Relaxed structures from a DFT study of a neutral Te atom on Si's site in clean Si(001)-2×1, with its top two layers of Ge

They can include metastable forms and reference structures, such as a clean host or a free molecule. Learned potentials proposed many of the starting structures, and made any amorphous part.

A slab (Ge32H32Si191Te), relaxed in r2SCAN+rVV10 with the first 64 atoms held:
256
Lattice="15.3748 0 0 0 15.3748 0 0 0 32.5" pbc="T T F"
H 1.133 1.922 6
H 2.711 1.922 6
H 4.977 1.922 6
H 6.554 1.922 6
H 8.82 1.922 6
H 10.398 1.922 6
H 12.664 1.922 6
H 14.242 1.922 6
H 1.133 5.766 6
H 2.711 5.766 6
H 4.977 5.766 6
H 6.554 5.766 6
H 8.82 5.766 6
H 10.398 5.766 6
H 12.664 5.766 6
H 14.242 5.766 6
H 1.133 9.609 6
H 2.711 9.609 6
H 4.977 9.609 6
H 6.554 9.609 6
H 8.82 9.609 6
H 10.398 9.609 6
H 12.664 9.609 6
H 14.242 9.609 6
H 1.133 13.453 6
H 2.711 13.453 6
H 4.977 13.453 6
H 6.554 13.453 6
H 8.82 13.453 6
H 10.398 13.453 6
H 12.664 13.453 6
H 14.242 13.453 6
Si 0 1.922 6.968
Si 3.844 1.922 6.968
Si 7.687 1.922 6.968
Si 11.531 1.922 6.968
Si 0 5.766 6.968
Si 3.844 5.766 6.968
Si 7.687 5.766 6.968
Si 11.531 5.766 6.968
Si 0 9.609 6.968
Si 3.844 9.609 6.968
Si 7.687 9.609 6.968
Si 11.531 9.609 6.968
Si 0 13.453 6.968
Si 3.844 13.453 6.968
Si 7.687 13.453 6.968
Si 11.531 13.453 6.968
Si 0 0 8.327
Si 3.844 0 8.327
Si 7.687 0 8.327
Si 11.531 0 8.327
Si 0 3.844 8.327
Si 3.844 3.844 8.327
Si 7.687 3.844 8.327
Si 11.531 3.844 8.327
Si 0 7.687 8.327
Si 3.844 7.687 8.327
Si 7.687 7.687 8.327
Si 11.531 7.687 8.327
Si 0 11.531 8.327
Si 3.844 11.531 8.327
Si 7.687 11.531 8.327
Si 11.531 11.531 8.327
Si 1.922 0 9.682
Si 5.766 0 9.686
Si 9.609 0 9.682
Si 13.453 0 9.685
Si 1.922 3.843 9.682
Si 5.765 3.843 9.686
Si 9.609 3.843 9.682
Si 13.453 3.843 9.687
Si 1.922 7.688 9.682
Si 5.766 7.687 9.686
Si 9.609 7.688 9.682
Si 13.453 7.687 9.687
Si 1.922 11.532 9.682
Si 5.765 11.532 9.686
Si 9.609 11.532 9.682
Si 13.453 11.531 9.687
Si 1.921 1.922 11.039
Si 5.765 1.921 11.047
Si 9.61 1.921 11.039
Si 13.453 1.92 11.046
Si 1.92 5.765 11.038
Si 5.765 5.765 11.046
Si 9.611 5.765 11.038
Si 13.453 5.765 11.047
Si 1.92 9.61 11.039
Si 5.765 9.61 11.047
Si 9.611 9.61 11.039
Si 13.453 9.609 11.047
Si 1.921 13.454 11.039
Si 5.765 13.454 11.047
Si 9.61 13.453 11.039
Si 13.453 13.454 11.046
Si 0.004 1.92 12.402
Si 3.838 1.919 12.402
Si 7.692 1.92 12.401
Si 11.528 1.918 12.401
Si 0.004 5.765 12.402
Si 3.838 5.764 12.4
Si 7.693 5.763 12.4
Si 11.527 5.765 12.402
Si 0.004 9.611 12.403
Si 3.838 9.611 12.401
Si 7.693 9.612 12.4
Si 11.527 9.61 12.403
Si 0.004 13.455 12.401
Si 3.838 13.456 12.401
Si 7.692 13.455 12.401
Si 11.528 13.456 12.401
Si 0.006 0 13.763
Si 3.834 0 13.764
Si 7.695 0 13.762
Si 11.523 0 13.765
Si 0.004 3.842 13.76
Si 3.835 3.842 13.758
Si 7.697 3.842 13.76
Si 11.529 3.841 13.757
Si 0.003 7.687 13.76
Si 3.831 7.688 13.757
Si 7.697 7.687 13.755
Si 11.525 7.687 13.762
Si 0.004 11.534 13.761
Si 3.835 11.534 13.758
Si 7.697 11.533 13.76
Si 11.529 11.535 13.757
Si 1.919 0 15.14
Si 5.766 -0.001 15.105
Si 9.607 -0.001 15.139
Si 13.453 0 15.108
Si 1.92 3.834 15.132
Si 5.765 3.835 15.1
Si 9.616 3.832 15.129
Si 13.452 3.843 15.109
Si 1.918 7.688 15.136
Si 5.765 7.687 15.092
Si 9.607 7.687 15.135
Si 13.452 7.688 15.109
Si 1.92 11.542 15.132
Si 5.765 11.542 15.101
Si 9.616 11.542 15.13
Si 13.452 11.535 15.109
Si 5.763 5.765 16.44
Si 5.763 9.61 16.44
Si 1.919 1.92 16.508
Si 5.766 1.919 16.462
Si 9.611 1.919 16.507
Si 13.454 1.921 16.461
Si 1.901 5.759 16.494
Si 9.626 5.756 16.491
Si 13.45 5.765 16.461
Si 1.901 9.617 16.493
Si 9.627 9.617 16.49
Si 13.45 9.611 16.46
Si 1.92 13.456 16.511
Si 5.766 13.456 16.464
Si 9.611 13.455 16.51
Si 13.454 13.455 16.463
Si 3.868 1.912 17.842
Si 7.664 1.915 17.842
Si 11.557 1.918 17.843
Si 15.35 1.923 17.846
Si 3.861 5.724 17.814
Si 7.666 5.711 17.808
Si 11.556 9.61 17.85
Si 15.344 9.619 17.849
Si 3.861 9.654 17.812
Si 7.666 9.66 17.807
Si 3.869 13.465 17.845
Si 7.664 13.456 17.847
Si 11.556 13.459 17.846
Si 15.35 13.452 17.849
Si 11.555 5.766 17.85
Si 15.343 5.757 17.851
Si 7.854 7.685 19.04
Si 3.687 7.689 19.078
Si 3.885 0.002 19.225
Si 7.664 0 19.209
Si 11.576 0.003 19.213
Si 15.349 0.001 19.201
Si 3.858 3.829 19.205
Si 7.654 3.827 19.222
Si 11.563 3.84 19.197
Si 15.326 3.839 19.218
Si 11.579 7.689 19.214
Si 15.32 7.69 19.191
Si 3.857 11.546 19.207
Si 7.654 11.542 19.224
Si 11.564 11.536 19.197
Si 15.327 11.535 19.219
Si 1.922 0.003 20.505
Si 9.618 0.006 20.501
Si 1.913 3.837 20.503
Si 9.616 3.836 20.498
Si 1.862 7.693 20.535
Si 9.639 7.69 20.533
Si 1.913 11.54 20.505
Si 9.617 11.539 20.498
Si 5.786 -0.001 20.649
Si 13.473 0.004 20.637
Si 5.743 3.791 20.629
Si 13.43 3.844 20.647
Si 13.431 11.534 20.647
Si 5.742 11.58 20.633
Te 5.786 7.686 20.693
Si 13.463 7.689 20.654
Si 1.922 1.921 21.836
Si 9.615 1.924 21.836
Si 9.589 5.75 21.836
Si 1.902 5.755 21.832
Si 1.903 9.628 21.838
Si 9.592 9.629 21.837
Si 1.921 13.458 21.838
Si 9.616 13.458 21.831
Si 13.451 1.919 22.021
Si 13.441 5.764 22.026
Si 13.442 9.612 22.027
Si 13.454 13.461 22.017
Si 5.767 1.902 22.053
Si 5.765 13.471 22.052
Si 5.726 5.507 22.235
Si 5.728 9.866 22.243
Ge 3.777 1.782 23.379
Ge 11.485 1.774 23.37
Ge 0.053 2.053 23.358
Ge 7.755 2.062 23.373
Ge 0.047 5.632 23.361
Ge 7.783 5.61 23.417
Ge 3.705 5.895 23.421
Ge 11.456 5.895 23.359
Ge 3.709 9.489 23.429
Ge 11.46 9.471 23.365
Ge 0.043 9.747 23.368
Ge 7.781 9.777 23.426
Ge 0.051 13.325 23.359
Ge 7.761 13.324 23.364
Ge 3.776 13.596 23.377
Ge 11.482 13.593 23.357
Ge 0.966 0.001 24.21
Ge 8.671 0.004 24.207
Ge 10.578 3.828 24.217
Ge 0.927 7.688 24.246
Ge 10.589 11.543 24.22
Ge 2.833 3.813 24.255
Ge 8.626 7.691 24.269
Ge 2.823 11.57 24.254
Ge 3.319 0.003 25.068
Ge 0.472 3.84 25.051
Ge 8.224 3.814 25.095
Ge 3.285 7.689 25.113
Ge 11.004 7.684 25.055
Ge 0.462 11.541 25.058
Ge 8.237 11.577 25.095
Ge 11.027 15.368 25.056

A slab (Ge32H32Si191Te), relaxed in r2SCAN+rVV10 with the first 64 atoms held:
256
Lattice="15.3748 0 0 0 15.3748 0 0 0 32.5" pbc="T T F"
H 1.133 1.922 6
H 2.711 1.922 6
H 4.977 1.922 6
H 6.554 1.922 6
H 8.82 1.922 6
H 10.398 1.922 6
H 12.664 1.922 6
H 14.242 1.922 6
H 1.133 5.766 6
H 2.711 5.766 6
H 4.977 5.766 6
H 6.554 5.766 6
H 8.82 5.766 6
H 10.398 5.766 6
H 12.664 5.766 6
H 14.242 5.766 6
H 1.133 9.609 6
H 2.711 9.609 6
H 4.977 9.609 6
H 6.554 9.609 6
H 8.82 9.609 6
H 10.398 9.609 6
H 12.664 9.609 6
H 14.242 9.609 6
H 1.133 13.453 6
H 2.711 13.453 6
H 4.977 13.453 6
H 6.554 13.453 6
H 8.82 13.453 6
H 10.398 13.453 6
H 12.664 13.453 6
H 14.242 13.453 6
Si 0 1.922 6.968
Si 3.844 1.922 6.968
Si 7.687 1.922 6.968
Si 11.531 1.922 6.968
Si 0 5.766 6.968
Si 3.844 5.766 6.968
Si 7.687 5.766 6.968
Si 11.531 5.766 6.968
Si 0 9.609 6.968
Si 3.844 9.609 6.968
Si 7.687 9.609 6.968
Si 11.531 9.609 6.968
Si 0 13.453 6.968
Si 3.844 13.453 6.968
Si 7.687 13.453 6.968
Si 11.531 13.453 6.968
Si 0 0 8.327
Si 3.844 0 8.327
Si 7.687 0 8.327
Si 11.531 0 8.327
Si 0 3.844 8.327
Si 3.844 3.844 8.327
Si 7.687 3.844 8.327
Si 11.531 3.844 8.327
Si 0 7.687 8.327
Si 3.844 7.687 8.327
Si 7.687 7.687 8.327
Si 11.531 7.687 8.327
Si 0 11.531 8.327
Si 3.844 11.531 8.327
Si 7.687 11.531 8.327
Si 11.531 11.531 8.327
Si 1.922 0 9.682
Si 5.766 0 9.686
Si 9.609 0 9.682
Si 13.453 0 9.686
Si 1.922 3.843 9.682
Si 5.765 3.843 9.687
Si 9.609 3.843 9.682
Si 13.453 3.843 9.687
Si 1.922 7.687 9.682
Si 5.766 7.687 9.686
Si 9.609 7.687 9.682
Si 13.453 7.687 9.687
Si 1.922 11.532 9.682
Si 5.765 11.532 9.687
Si 9.609 11.532 9.682
Si 13.453 11.532 9.687
Si 1.921 1.922 11.039
Si 5.766 1.921 11.048
Si 9.61 1.921 11.038
Si 13.453 1.921 11.047
Si 1.92 5.765 11.038
Si 5.765 5.765 11.047
Si 9.611 5.765 11.038
Si 13.453 5.766 11.047
Si 1.92 9.61 11.038
Si 5.765 9.609 11.046
Si 9.611 9.609 11.038
Si 13.453 9.609 11.047
Si 1.921 13.453 11.039
Si 5.766 13.454 11.048
Si 9.61 13.453 11.039
Si 13.453 13.454 11.047
Si 0.004 1.919 12.402
Si 3.838 1.92 12.402
Si 7.693 1.92 12.401
Si 11.526 1.919 12.402
Si 0.005 5.765 12.402
Si 3.837 5.764 12.4
Si 7.693 5.763 12.399
Si 11.526 5.765 12.403
Si 0.004 9.61 12.402
Si 3.838 9.611 12.4
Si 7.693 9.611 12.399
Si 11.526 9.61 12.402
Si 0.004 13.455 12.402
Si 3.838 13.456 12.402
Si 7.693 13.454 12.401
Si 11.526 13.456 12.402
Si 0.007 0 13.764
Si 3.834 0 13.765
Si 7.696 0 13.763
Si 11.523 0 13.766
Si 0.005 3.842 13.759
Si 3.835 3.843 13.759
Si 7.7 3.842 13.759
Si 11.528 3.842 13.759
Si 0.002 7.687 13.76
Si 3.829 7.688 13.757
Si 7.697 7.687 13.755
Si 11.524 7.688 13.762
Si 0.005 11.532 13.759
Si 3.835 11.533 13.759
Si 7.7 11.532 13.759
Si 11.528 11.534 13.759
Si 1.919 0 15.142
Si 5.767 0 15.104
Si 9.607 0 15.142
Si 13.453 0 15.108
Si 1.92 3.834 15.132
Si 5.768 3.835 15.098
Si 9.615 3.835 15.134
Si 13.454 3.842 15.107
Si 1.917 7.687 15.136
Si 5.763 7.687 15.091
Si 9.606 7.688 15.136
Si 13.451 7.687 15.109
Si 1.92 11.541 15.132
Si 5.768 11.54 15.098
Si 9.615 11.54 15.134
Si 13.454 11.533 15.107
Si 5.764 5.766 16.439
Si 5.764 9.609 16.44
Si 1.92 1.921 16.51
Si 5.768 1.92 16.46
Si 9.613 1.921 16.511
Si 13.455 1.921 16.46
Si 1.899 5.759 16.494
Si 9.627 5.76 16.495
Si 13.45 5.764 16.459
Si 1.899 9.616 16.494
Si 9.627 9.615 16.495
Si 13.45 9.61 16.459
Si 1.92 13.454 16.511
Si 5.768 13.455 16.46
Si 9.613 13.454 16.512
Si 13.455 13.453 16.46
Si 3.872 1.915 17.84
Si 7.663 1.921 17.845
Si 11.56 1.921 17.845
Si 15.349 1.927 17.848
Si 3.862 5.719 17.811
Si 7.664 5.716 17.814
Si 3.861 9.655 17.811
Si 7.665 9.659 17.814
Si 15.349 13.449 17.848
Si 3.872 13.459 17.84
Si 7.663 13.454 17.845
Si 11.56 13.454 17.845
Si 11.559 5.765 17.852
Si 15.341 5.758 17.851
Si 11.559 9.609 17.852
Si 15.341 9.617 17.851
Si 3.694 7.687 19.072
Si 7.847 7.687 19.065
Si 3.891 0 19.212
Si 7.663 0 19.207
Si 11.582 0 19.206
Si 15.347 0 19.199
Si 3.859 3.828 19.211
Si 7.656 3.832 19.228
Si 11.565 3.841 19.204
Si 15.324 3.842 19.22
Si 11.593 7.687 19.216
Si 15.32 7.688 19.197
Si 3.859 11.547 19.211
Si 7.655 11.544 19.228
Si 11.565 11.534 19.204
Si 15.324 11.534 19.22
Si 1.928 0 20.486
Si 9.623 0 20.486
Si 1.911 3.846 20.502
Si 9.617 3.847 20.502
Si 1.872 7.687 20.527
Si 9.656 7.687 20.538
Si 1.91 11.528 20.502
Si 9.617 11.527 20.503
Si 5.782 0.001 20.644
Si 13.472 0.001 20.639
Si 5.746 3.804 20.637
Si 5.746 11.571 20.637
Si 13.433 3.854 20.655
Te 5.776 7.689 20.688
Si 13.468 7.688 20.668
Si 13.433 11.522 20.655
Si 1.919 1.917 21.824
Si 9.614 1.917 21.823
Si 1.89 5.756 21.842
Si 1.89 9.618 21.842
Si 9.583 9.621 21.85
Si 1.92 13.458 21.825
Si 9.615 13.457 21.824
Si 9.583 5.752 21.851
Si 5.761 1.902 22.048
Si 13.446 1.92 22.018
Si 5.762 13.474 22.049
Si 13.447 13.455 22.018
Si 13.45 5.764 22.051
Si 13.45 9.611 22.051
Si 5.746 5.52 22.259
Si 5.746 9.856 22.259
Ge 3.769 1.792 23.381
Ge 11.475 1.794 23.37
Ge 0.047 2.056 23.361
Ge 7.754 2.058 23.367
Ge 0.066 5.707 23.383
Ge 7.8 5.696 23.436
Ge 3.706 5.923 23.43
Ge 11.457 5.934 23.38
Ge 11.456 9.443 23.379
Ge 3.706 9.454 23.43
Ge 0.066 9.666 23.384
Ge 7.8 9.678 23.436
Ge 0.048 13.317 23.361
Ge 7.754 13.316 23.367
Ge 3.77 13.585 23.381
Ge 11.476 13.583 23.371
Ge 0.965 0 24.199
Ge 8.676 0 24.199
Ge 2.798 3.831 24.222
Ge 10.551 3.857 24.194
Ge 2.799 11.546 24.222
Ge 10.55 11.521 24.194
Ge 0.769 7.686 24.616
Ge 8.432 7.687 24.686
Ge 0.441 3.863 25.032
Ge 0.442 11.511 25.032
Ge 3.326 0.001 25.065
Ge 11.035 0.001 25.053
Ge 8.198 3.834 25.06
Ge 10.99 7.689 25.099
Ge 8.199 11.541 25.061
Ge 3.295 7.688 25.151

A slab (Ge32H32Si191Te), relaxed in r2SCAN+rVV10 with the first 64 atoms held:
256
Lattice="15.3748 0 0 0 15.3748 0 0 0 32.5" pbc="T T F"
H 1.133 1.922 6
H 2.711 1.922 6
H 4.977 1.922 6
H 6.554 1.922 6
H 8.82 1.922 6
H 10.398 1.922 6
H 12.664 1.922 6
H 14.242 1.922 6
H 1.133 5.766 6
H 2.711 5.766 6
H 4.977 5.766 6
H 6.554 5.766 6
H 8.82 5.766 6
H 10.398 5.766 6
H 12.664 5.766 6
H 14.242 5.766 6
H 1.133 9.609 6
H 2.711 9.609 6
H 4.977 9.609 6
H 6.554 9.609 6
H 8.82 9.609 6
H 10.398 9.609 6
H 12.664 9.609 6
H 14.242 9.609 6
H 1.133 13.453 6
H 2.711 13.453 6
H 4.977 13.453 6
H 6.554 13.453 6
H 8.82 13.453 6
H 10.398 13.453 6
H 12.664 13.453 6
H 14.242 13.453 6
Si 0 1.922 6.968
Si 3.844 1.922 6.968
Si 7.687 1.922 6.968
Si 11.531 1.922 6.968
Si 0 5.766 6.968
Si 3.844 5.766 6.968
Si 7.687 5.766 6.968
Si 11.531 5.766 6.968
Si 0 9.609 6.968
Si 3.844 9.609 6.968
Si 7.687 9.609 6.968
Si 11.531 9.609 6.968
Si 0 13.453 6.968
Si 3.844 13.453 6.968
Si 7.687 13.453 6.968
Si 11.531 13.453 6.968
Si 0 0 8.327
Si 3.844 0 8.327
Si 7.687 0 8.327
Si 11.531 0 8.327
Si 0 3.844 8.327
Si 3.844 3.844 8.327
Si 7.687 3.844 8.327
Si 11.531 3.844 8.327
Si 0 7.687 8.327
Si 3.844 7.687 8.327
Si 7.687 7.687 8.327
Si 11.531 7.687 8.327
Si 0 11.531 8.327
Si 3.844 11.531 8.327
Si 7.687 11.531 8.327
Si 11.531 11.531 8.327
Si 1.921 0.002 9.681
Si 5.766 0.001 9.686
Si 9.609 0.001 9.681
Si 13.453 0.002 9.687
Si 1.922 3.843 9.682
Si 5.766 3.843 9.686
Si 9.609 3.843 9.682
Si 13.453 3.843 9.687
Si 1.922 7.685 9.681
Si 5.766 7.686 9.686
Si 9.609 7.686 9.681
Si 13.453 7.686 9.686
Si 1.922 11.532 9.684
Si 5.766 11.532 9.687
Si 9.609 11.532 9.683
Si 13.453 11.532 9.688
Si 1.921 1.922 11.038
Si 5.766 1.923 11.048
Si 9.609 1.922 11.039
Si 13.452 1.923 11.048
Si 1.922 5.764 11.039
Si 5.765 5.764 11.047
Si 9.609 5.764 11.039
Si 13.453 5.765 11.048
Si 1.921 9.605 11.036
Si 5.766 9.608 11.045
Si 9.609 9.608 11.037
Si 13.453 9.608 11.046
Si 1.922 13.458 11.039
Si 5.766 13.455 11.047
Si 9.609 13.455 11.038
Si 13.453 13.456 11.047
Si 0.005 1.923 12.402
Si 3.838 1.922 12.4
Si 7.694 1.922 12.403
Si 11.525 1.923 12.403
Si 0.005 5.762 12.403
Si 3.839 5.763 12.402
Si 7.693 5.762 12.402
Si 11.526 5.763 12.402
Si 0.005 9.604 12.399
Si 3.838 9.604 12.398
Si 7.693 9.607 12.399
Si 11.526 9.607 12.399
Si 0.005 13.459 12.402
Si 3.839 13.461 12.401
Si 7.693 13.457 12.402
Si 11.526 13.458 12.402
Si 0.014 11.53 13.749
Si 3.832 11.531 13.745
Si 0.006 0.006 13.765
Si 3.838 0.006 13.767
Si 7.695 0.003 13.765
Si 11.521 0.004 13.766
Si 0.009 3.842 13.765
Si 3.836 3.841 13.761
Si 7.699 3.843 13.765
Si 11.524 3.844 13.765
Si 0.005 7.683 13.762
Si 3.834 7.684 13.762
Si 7.692 7.684 13.759
Si 11.522 7.685 13.76
Si 7.696 11.531 13.754
Si 11.526 11.532 13.753
Si 1.921 0.005 15.14
Si 5.769 0.008 15.113
Si 9.607 0.006 15.144
Si 13.449 0.009 15.11
Si 1.925 3.842 15.139
Si 5.766 3.834 15.103
Si 9.612 3.84 15.145
Si 13.454 3.836 15.109
Si 1.919 7.685 15.138
Si 5.765 7.68 15.106
Si 9.606 7.682 15.134
Si 13.448 7.678 15.106
Si 1.925 11.532 15.126
Si 5.759 11.534 15.083
Si 9.613 11.536 15.127
Si 13.46 11.532 15.088
Si 5.749 9.616 16.436
Si 13.464 9.61 16.44
Si 5.758 13.447 16.442
Si 13.464 13.449 16.44
Si 1.924 1.925 16.51
Si 5.779 1.928 16.479
Si 9.613 1.926 16.521
Si 13.446 1.926 16.478
Si 1.92 5.764 16.505
Si 5.759 5.751 16.456
Si 9.609 5.765 16.51
Si 13.451 5.755 16.464
Si 1.921 9.614 16.494
Si 9.608 9.61 16.486
Si 1.923 13.45 16.495
Si 9.611 13.452 16.499
Si 3.872 1.925 17.848
Si 15.353 1.927 17.847
Si 7.658 5.734 17.842
Si 3.865 5.765 17.843
Si 15.35 5.759 17.844
Si 3.864 9.618 17.833
Si 11.56 9.636 17.812
Si 15.353 9.618 17.831
Si 7.653 9.653 17.805
Si 7.653 13.448 17.818
Si 3.866 13.455 17.831
Si 11.57 13.455 17.815
Si 15.355 13.45 17.83
Si 7.679 1.938 17.874
Si 11.548 1.931 17.873
Si 11.55 5.738 17.855
Si 7.533 7.711 19.096
Si 11.682 7.705 19.136
Si 3.871 3.848 19.207
Si 15.323 3.845 19.215
Si 3.878 7.696 19.19
Si 15.351 7.694 19.181
Si 3.87 11.537 19.192
Si 7.631 11.543 19.204
Si 11.577 11.541 19.18
Si 15.328 11.535 19.198
Si 3.893 15.371 19.198
Si 7.66 15.353 19.184
Si 11.594 15.355 19.197
Si 15.357 15.369 19.189
Si 11.543 3.844 19.268
Si 7.658 3.852 19.276
Si 9.614 11.51 20.445
Si 9.624 15.237 20.446
Si 1.936 0.002 20.48
Si 1.912 3.849 20.49
Si 1.923 7.695 20.478
Si 1.913 11.538 20.478
Si 9.602 3.701 20.598
Te 9.588 7.467 20.634
Si 5.752 7.696 20.644
Si 5.742 11.537 20.639
Si 13.439 11.529 20.633
Si 5.785 15.363 20.623
Si 13.487 15.362 20.628
Si 5.742 3.836 20.659
Si 13.442 3.828 20.664
Si 13.502 7.685 20.658
Si 9.647 1.717 21.791
Si 1.925 1.923 21.818
Si 1.926 5.778 21.813
Si 1.909 9.616 21.808
Si 9.616 13.373 21.832
Si 1.925 13.457 21.817
Si 9.578 9.721 21.906
Si 5.763 1.898 22.011
Si 13.446 1.892 22.022
Si 5.758 5.771 22.019
Si 13.455 5.756 22.034
Si 5.756 9.621 22.021
Si 13.44 9.616 22.019
Si 13.456 13.447 22.013
Si 5.772 13.458 22.023
Si 9.681 4.853 22.631
Ge 11.457 1.814 23.316
Ge 7.769 1.996 23.293
Ge 3.772 9.477 23.349
Ge 3.791 1.782 23.359
Ge 0.055 2.048 23.351
Ge 0.067 5.62 23.358
Ge 3.782 5.911 23.354
Ge 11.553 6.013 23.422
Ge 11.462 9.495 23.372
Ge 0.049 9.737 23.356
Ge 7.709 9.771 23.392
Ge 0.057 13.31 23.357
Ge 7.757 13.347 23.353
Ge 3.792 13.593 23.358
Ge 11.489 13.621 23.366
Ge 7.655 5.849 23.457
Ge 8.71 0.005 24.212
Ge 2.88 3.844 24.195
Ge 0.974 7.68 24.193
Ge 2.866 11.538 24.193
Ge 10.544 11.576 24.19
Ge 0.973 15.369 24.193
Ge 8.63 7.769 24.349
Ge 11.008 3.857 24.604
Ge 8.45 3.862 24.777
Ge 3.336 -0.001 25.049
Ge 11.072 0.043 25.043
Ge 0.516 3.832 25.043
Ge 3.34 7.696 25.048
Ge 0.503 11.524 25.045
Ge 8.185 11.571 25.045
Ge 11.021 7.756 25.115
